Calculated properties

Q: What does r2SCAN give for an extra Be atom in amorphous Pd80Si20 (relaxed from the largest voids, mean over sites) (remark: a learned potential made the glass)?
A: The on-site magnetic moment of beryllium in its relaxed configuration is 0 μ_B and the minimum interatomic distance to Be at its resting site is 2.21 Å.

Q: What does LAK with a full core hole on r2SCAN geometries give for an O atom (neighbours In at 2.12 Å (which has 6 O), In at 2.15 Å (5 O), In at 2.18 Å (6 O)) in non-crystalline In-Zn oxide of metal composition In:Zn = 5:1 (quenched, defect-free, sample ID 1, 1 eV broadening applied, energy calibrant: measured ZnO peak) (remark: such values missed their lab check; a learned potential made the glass)?
A: The photon energy at which the O K-edge absorption cross section first reaches 0.25 Mb is 530.80 eV, the center of mass of the O K-edge XAS spectrum between 528 and 548 eV is 538.03 eV, the E_peak (O K-edge XAS, peak 1 of 2) is 532.9 eV and the E_peak (O K-edge XAS, 2nd of 2 peaks) is 537.6 eV.

Q: What does HSE06 on r2SCAN geometries give for an O atom (bonded to 3 In and 1 Ga; 3.77 Å from the defect) at an O vacancy holding two H (charge 0; as two H on metals; the missing O was bonded to 1 In, 2 Ga and 1 Zn; nearest metals Ga at 1.7 Å, Zn at 1.8 Å, In at 2.2 Å, Ga at 3.1 Å and In at 3.7 Å) in amorphous In-Ga-Zn-O (In:Ga:Zn = 2:1:1) (remark: such values missed their lab check; a learned potential made the glass)?
A: The oxygen-17 quadrupolar coupling C_Q is 1.78 MHz.

Q: What does HISS give for a Ga vacancy near the interface of HfO2 on GaN(0001) (3.5 Å into the GaN from interface 1, the Ga face, (0001), of GaN against HfO2, at a site bonded to 4 N) (remark: one site in one model; shallow levels aren't counted; the defect moves or rebonds away from this site; includes a wider rearrangement of the stack)?
A: The stable charge state q at EF = EV (GaN) is 4 e and the thermodynamically stable charge state at EF = E_CBM in GaN is -3 e.

Task: estimate the RPBE-D3//r2SCAN+rVV10 result for SiMe3(NMe2) adsorbed on fluorinated wurtzite ZnO(0001), with 5.6 bridging F per nm² (intact molecule, surface coverage 0.92 nm^-2) (remark: not checked against measurements; the slab has an unscreened polarization field; a bond of the surface opens).
Answer: E_slab+ads − E_slab − E_ads,free -1.53 eV

Task: estimate the HSE06 result for a C substitutional on La in hexagonal La2O3 (P-3m1, trigonal) (total spin moment of 1 μB in the -4 charge state and 0 μB in the -5 charge state) (remark: the same atoms are lower as another defect; an unsure charge correction; such energies were too low in their lab check).
Answer: vertical photoionization energy for electron emission from charge state -5 1.92 eV

Q: What does HSE06-D3(BJ) on r2SCAN+rVV10 geometries give for a parallel bilayer of CdI2-type CaCl2 midway between AbC AbC and AbC BcA stacking (site letters run upward through the stack, cations lowercase and anions uppercase) (remark: not checked against measurements; sensitive to the layer spacing, which this method didn't relax)?
A: The relative stacking energy (AbC AbC taken as zero) is 14.43 meV per unit cell.

Task: estimate the HSE06 result for C on B's site next to Si on B's site in h-BN (P63/mmc) (at the measured lattice, charge +1, C1 symmetry).
Answer: ⟨d(C–N)⟩ over 3 N neighbors of the defect C 1.360 Å

Task: estimate the PBE0-D3(BJ)//ωB97X-D3(BJ) result for the gas-phase ligand exchange TiBr4 + Ga(CH3)3 → Ti(CH3)Br3 + Ga(CH3)2Br (remark: not checked against measurements).
Answer: TS enthalpy at 298 K relative to separated reactants (singlet pathway, step 1 of 2) -3.8 kJ/mol

Q: What does r2SCAN give for an O atom (neighbours Ga at 1.90 Å (which has 4 O), Ga at 1.97 Å (3 O), In at 2.12 Å (6 O); 2.34 Å from the defect) at an O vacancy with one H 2.9 Å away (charge -1; as H on metal; the missing O was bonded to 4 Ga; the metals nearest to the vacant site are Ga at 1.4 Å, Ga at 1.5 Å, Ga at 2.4 Å, Ga at 3.5 Å and Ga at 3.8 Å) in non-crystalline In-Ga oxide of metal composition In:Ga = 1:5 (remark: not checked against measurements; a learned potential made the glass; metals trap two of the electrons, and in HSE06 such forms are almost never as stable as charge +1; without the cell's charged background, about 0.2 eV higher per unit of positive charge; with the core hole its sign may differ)?
A: The O 1s binding energy shift without final-state effects, relative to the O average in the defect-free film is -0.57 eV and the initial-state ΔBE(O 1s) vs. the same atom without the defect is -0.84 eV.

Q: What does r2SCAN + harmonic transition-state theory give for I_{i} diffusion in IrO2 (P4_2/mnm, tetragonal) (fastest direction: [001]) (remark: not checked against measurements; the small cell strains the interstitial, raising its energy; in at least one functional the barrier is too small to resolve; most of the impurity would be trapped at vacancies, so a measured diffusivity would be lower; reaching this path from the most stable site may cost more)?
A: The log10 of the diffusion coefficient in m²/s at 100 °C is -10.8, the log10 of the diffusion coefficient in m²/s at 400 °C is -9.1, the log10 of the diffusion coefficient in m²/s at 800 °C is -8.3, the Arrhenius activation energy Ea of diffusion at 400 °C is 0.28 eV and the base-10 logarithm of the Arrhenius prefactor for diffusion in m²/s at 400 °C is -7.0.

Q: What does r2SCAN+rVV10 give for a gain peak (mostly the symmetric Ge-H stretch of GeH3 bonded to Ge) in the infrared difference spectrum (after less before, reacting groups only, field normal to the surface, 20 cm-1 line width) of the step GeH4(g) → GeH3* + H* (at the two atoms of one dimer (bare Ge and bare Ge)) on pristine Ge(001)(2×1) (2.6 nm² supercell) (remark: not checked against measurements; the product may have lower forms)?
A: The integrated absorption intensity A gained per cell, as for one IR line of equal height is 32 km/mol.